Relaxed structures from a DFT study of Zr at the coincidence interface of Mo(110) with TiN(001)

They can include metastable forms and reference structures, such as a clean host or a free molecule. Learned potentials proposed many of the starting structures, and made any amorphous part.

A slab (Mo70N40Ti40Zr), relaxed in r2SCAN with the first 32 atoms held:
151
Lattice="8.1857 0 0 1.819 10.29 0 0 0 33.25" pbc="T T F"
N 4.089 0.005 12.863
N 6.086 2.062 12.922
N 3.911 8.238 12.922
N 8.182 0.005 13.041
Ti 6.168 0.064 13.035
Ti 4.034 2.011 12.991
Ti 6.02 4.098 13.034
Ti 3.977 6.202 13.034
Ti 5.963 8.289 12.991
Ti 3.829 10.236 13.035
N 2.019 2.01 13.082
Ti 8.172 2.113 13.133
N 4.009 4.092 13.115
N 8.086 4.113 13.121
Ti 1.993 4.152 13.093
Ti 8.005 6.148 13.093
N 1.911 6.187 13.121
N 5.988 6.208 13.115
Ti 1.825 8.187 13.133
N 7.979 8.29 13.082
Mo 4.084 3.924 15.32
Mo 5.913 6.376 15.32
Mo 2.296 1.404 15.428
Mo 7.701 8.896 15.428
Mo 7.676 1.217 15.636
Mo 5.024 1.285 15.592
Mo 6.889 3.854 15.612
Mo 3.108 6.446 15.612
Mo 4.973 9.015 15.592
Mo 2.321 9.083 15.636
Mo 1.295 3.851 15.683
Mo 8.702 6.449 15.683
Zr 5.973 8.197 4.556
N 2.026 0.027 6.531
N 6.14 0.015 6.514
N 4.04 2.081 6.501
N 8.136 2.066 6.518
N 1.953 4.121 6.54
N 6.049 4.107 6.517
N 3.948 6.164 6.543
N 1.861 8.232 6.495
Ti 4.075 0.079 6.593
Ti 6.014 6.102 6.613
N 8.063 6.155 6.571
Ti 3.839 8.241 6.608
N 5.954 8.234 6.557
Ti 8.069 8.219 6.612
Ti 8.177 0.022 6.693
Ti 1.985 2.074 6.71
Ti 6.101 2.07 6.688
Ti 3.989 4.122 6.713
Ti 8.102 4.116 6.721
Ti 1.912 6.156 6.719
Ti 5.954 8.235 8.607
N 4.088 0.003 8.671
N 8.179 0.005 8.716
N 1.995 2.064 8.738
Ti 4.046 2.059 8.724
N 6.092 2.063 8.704
Ti 8.135 2.062 8.735
Ti 6.04 4.13 8.736
N 1.907 6.176 8.747
Ti 3.971 6.188 8.737
N 6.002 6.182 8.743
Ti 1.857 8.235 8.713
N 3.908 8.235 8.694
N 7.997 8.233 8.727
Ti 3.868 10.285 8.719
Ti 7.943 10.283 8.71
Ti 1.957 4.122 8.76
N 3.997 4.124 8.752
N 8.093 4.123 8.75
Ti 8.031 6.188 8.757
Ti 6.102 2.056 10.841
Ti 5.909 10.287 10.839
N 2.038 0.003 10.874
N 6.14 0.003 10.873
Ti 1.989 2.054 10.876
N 4.042 2.06 10.87
N 8.141 2.061 10.909
N 1.95 4.121 10.935
Ti 3.996 4.119 10.902
N 6.046 4.128 10.899
Ti 8.096 4.116 10.881
Ti 1.901 6.191 10.873
N 3.952 6.176 10.905
Ti 6.003 6.19 10.936
N 8.047 6.18 10.938
N 1.857 8.237 10.894
Ti 3.898 8.241 10.854
N 5.957 8.234 10.858
Ti 8.006 8.242 10.904
Ti 10 10.288 10.855
Mo 4.089 0.005 17.676
Mo 3.177 2.6 17.726
Mo 5.879 2.579 17.711
Mo 4.999 5.15 17.71
Mo 4.119 7.721 17.712
Mo 6.82 7.701 17.727
Mo 1.367 0.045 17.778
Mo 0.46 2.551 17.788
Mo 2.304 5.144 17.766
Mo 7.693 5.157 17.767
Mo 9.537 7.749 17.788
Mo 8.63 10.255 17.779
Mo 2.294 1.281 19.977
Mo 4.994 1.294 19.978
Mo 7.707 1.29 19.986
Mo 1.357 3.857 19.975
Mo 4.101 3.859 19.971
Mo 6.817 3.865 19.973
Mo 3.18 6.435 19.972
Mo 5.895 6.44 19.972
Mo 8.64 6.443 19.975
Mo 2.29 9.01 19.986
Mo 5.003 9.006 19.978
Mo 7.703 9.019 19.977
Mo 1.355 0.01 22.209
Mo 4.089 0.005 22.25
Mo 6.823 0 22.209
Mo 0.462 2.577 22.198
Mo 3.175 2.584 22.21
Mo 5.883 2.556 22.21
Mo 4.998 5.15 22.194
Mo 7.719 5.138 22.184
Mo 2.278 5.161 22.184
Mo 4.114 7.744 22.211
Mo 6.822 7.715 22.209
Mo 9.535 7.723 22.199
Mo 2.283 1.271 24.448
Mo 7.692 1.313 24.428
Mo 1.339 3.866 24.418
Mo 4.105 3.855 24.436
Mo 6.825 3.875 24.383
Mo 3.172 6.424 24.383
Mo 5.891 6.443 24.437
Mo 8.658 6.433 24.418
Mo 2.305 8.986 24.428
Mo 7.715 9.028 24.448
Mo 4.991 1.312 24.473
Mo 5.006 8.987 24.473
Mo 3.043 2.577 26.509
Mo 8.61 2.614 26.515
Mo 1.389 7.685 26.515
Mo 6.955 7.723 26.509
Mo 1.166 0.107 26.579
Mo 2.333 5.089 26.56
Mo 7.666 5.209 26.56
Mo 8.833 10.191 26.578
Mo 5.408 4.018 26.75
Mo 4.588 6.287 26.749
